DFT results

r2SCAN+rVV10//rev-vdW-DF2 run on reaction Ir(MeCp)(cod)* → Ir(cod)* + (MeCp)* on Ir(100), cod: 1,5-cyclooctadiene (remark: the same calculation in rev-vdW-DF2 missed its lab check; the path may rise further; only an estimate, as no saddle converged) finished: reaction barrier measured from the adsorbed reactant = 0.11 eV, ETS relative to the gas-phase reactant = -2.00 eV
r2SCAN+rVV10//rev-vdW-DF2 run on reaction Ni(CH2CHCH2)(Cp)* → Ni(cyclo[CCHCHCHCH])(CH2CHCH2)* + H* on Ni/Si-terminated NiSi(111) precovered with 2.6 N(CH3)2 per nm², lateral cell area: 1.16 nm² (remark: the same calculation in rev-vdW-DF2 missed its lab check on clean surfaces' barriers; the layer rearranges into a higher form than its reference, and a lower one may exist; the barrier may be too high, as the path starts above the reactants' lowest state) finished: reaction barrier measured from the adsorbed reactant = 1.05 eV
optB88-vdW//rev-vdW-DF2 run on surface reaction CH2CNCCH2_ads → CH2CNCCH_ads + H_ads on CoSi2(110), Co/Si termination (remark: the same calculation in rev-vdW-DF2 missed its lab check) finished: reaction barrier measured from the adsorbed reactant = 0.98 eV
rev-vdW-DF2 run on bond-breaking step MoF5* → MoF4* + fluorine adatom on molybdenum (110) with a preadsorbed CO density of 10.7 nm⁻², lateral cell area: 1.12 nm² (remark: this method missed its lab check on clean surfaces' barriers) finished: reaction barrier measured from the adsorbed reactant = 0.28 eV
rev-vdW-DF2 run on the reaction Ru(cod)(CO)3* → Ru(cyclo[CCH2CH2CHCHCH2CH2CH])(CO)3* + H* on Ru(0001) precovered with 1.3 cod per nm², 1.59 nm² cell, cod: 1,5-cyclooctadiene (remark: this method missed its lab check on clean surfaces' barriers; an adsorbed state may be short-lived; only an estimate, as no saddle converged) finished: reaction barrier measured from the adsorbed reactant = 0.64 eV
rev-vdW-DF2 run on CH3CH* dissociation into CH3* and CH* on Rh(100) (remark: this method missed its lab check) finished: reaction barrier measured from the adsorbed reactant = 0.94 eV
rev-vdW-DF2 run on step AlH(CH3)2* → Al(CH3)2* + H* on Cp-precovered NiAl(110) (Al/Ni termination, 3.7 Cp nm⁻²), lateral cell area: 1.64 nm² (remark: this method missed its lab check on clean surfaces' barriers; the layer rearranges into a higher form than its reference, and a lower one may exist) finished: reaction barrier measured from the adsorbed reactant = 0.34 eV
optB88-vdW//rev-vdW-DF2 run on surface reaction AlI3* → AlI2* + I* over θ-CuAl2(101) (Al/Cu termination) (remark: the same calculation in rev-vdW-DF2 missed its lab check) finished: reaction barrier measured from the adsorbed reactant = 0.00 eV, ETS relative to the gas-phase reactant = -1.97 eV
rev-vdW-DF2 run on reaction Hf(N(CH3)2)2(NH3)(Cp)* → Hf(N(CH3)2)2(Cp)* + NH3* on Hf/N-terminated HfN(100) (remark: this method missed its lab check) finished: reaction barrier measured from the adsorbed reactant = 0.25 eV
r2SCAN+rVV10//rev-vdW-DF2 run on reaction dmap* → CH3N(CH3)CH2C(CH3)O* + H* on Al-terminated Ni2Al3(10-11), dmap: 1-dimethylamino-2-propoxide (remark: the same calculation in rev-vdW-DF2 missed its lab check; the barrier may be too low, as DFT didn't follow the whole path) finished: reaction barrier measured from the adsorbed reactant = 1.66 eV